Computed values

Crystal, Symmetry, System, Functional, Result
ScZnAlO4, R3m, -1% biaxial strain in the (0001) plane, GGA-PBEsol, strain energy 2.340 meV per atom; mean in-plane normal stress in the tension-positive convention -3.257 GPa
AlBN₂, "P3m1, no. 156", "biaxially strained by -3.6% in the (0001) plane, cell otherwise fixed", LAK, strain energy 45.51 meV per atom; mean in-plane normal stress in the tension-positive convention -26.10 GPa
ordered In₀.₅Al₀.₅SnO₃, "R3, no. 146", -0.5% isotropic strain within the (0001) plane, PET-OMat-S+D3(BJ) (machine-learned potential), strain energy 0.532 meV per atom; mean in-plane normal stress in the tension-positive convention -1.456 GPa
ferroelectric LiNbO₃, "R3c, no. 161", [0001] axis strained uniaxially by -0.8%, GGA-PBEsol, strain energy 0.433 meV per atom; applied uniaxial stress (σ > 0 for tension) -1.612 GPa
GeSb2S4, R3m, -0.75% biaxial strain in the (0001) plane, DFT-LDA, strain energy 0.794 meV per atom; mean in-plane normal stress in the tension-positive convention -0.822 GPa
MgPbO₂, -, "nanosheet, +4% in-plane biaxial strain", PET-OMat-S (machine-learned potential), strain energy 34.47 meV per atom; mean normal membrane stress (tension positive) 9.382 N/m
VNbO₄, "Cmmm, no. 65", "biaxially strained by +3.6% in the (001) plane, cell otherwise fixed", MACE-MPA-0 (machine-learned potential), strain energy 30.25 meV per atom; mean in-plane normal stress in the tension-positive convention 10.71 GPa
ZrTi3O8, Pm, -2% uniaxial strain along [100], PET-OMat-S (machine-learned potential), strain energy 0.846 meV per atom; applied uniaxial stress (σ > 0 for tension) -0.629 GPa